Computed values

When CaCuP [P6<sub>3</sub>/mmc, No. 194] (ε_[0001] = -1.5%, uniaxial) is calculated with PBEsol, the lowest optical phonon frequency at Γ (imaginary shown as negative) is 106.5 cm⁻¹.
We ran MACE-MPA-0 (machine-learned potential) on TiCrC [P3m1] and found that its lowest optical phonon frequency at Γ (imaginary shown as negative) is 183.3 cm⁻¹.
When ordered Ta<sub>0.5</sub>Nb<sub>0.5</sub>C [R-3m, No. 166] (ε_[0001] = +1.5%, uniaxial) is calculated with MACE-MPA-0 (machine-learned potential), the lowest optical phonon frequency at Γ (imaginary shown as negative) is 93.39 cm⁻¹.
We ran PBE on PbHgSeTe [P3m1, No. 156] and found that its lowest optical phonon frequency at Γ (imaginary shown as negative) is 16.49 cm⁻¹.
When W<sub>2</sub>NbC<sub>3</sub> [P-3m1, No. 164] is calculated with SevenNet-0 (machine-learned potential) (remark: doubtful: it relaxed to a cell whose proportions differ from the given one's by over 8%), the lowest optical phonon frequency at Γ (imaginary shown as negative) is -32.48 cm⁻¹.
We ran rigid-ion Morse (force field) on ZrTiO4 [Cmmm] and found that its lowest optical phonon frequency at Γ (imaginary shown as negative) is 179.3 cm⁻¹.
When ordered Hf<sub>0.5</sub>Zr<sub>0.5</sub>S<sub>2</sub> [P2/m, No. 10] (biaxially strained by +1% in the (100) plane) is calculated with PBE+D3(BJ), the lowest optical phonon frequency at Γ (imaginary shown as negative) is 61.68 cm⁻¹.
We ran LDA on ordered Cd<sub>0.5</sub>Zn<sub>0.5</sub>Se [P3m1, No. 156] and found that its lowest optical phonon frequency at Γ (imaginary shown as negative) is 34.59 cm⁻¹.